Calculated properties

## Al(C2H5)3 adsorbed on Al/Ru-terminated RuAl(110)
rev-vdW-DF2 results
nearest surface Ru distance from adsorbate Al: 2.51 Å
shortest adsorbate-surface Al-Al bond length: 2.69 Å
nearest surface Ru distance from adsorbate C: 2.33 Å
longest intra-adsorbate Al-C bond length: 2.23 Å
Al–H bond distance in the adsorbate: 1.97 Å
longest intra-adsorbate C-C bond length: 1.53 Å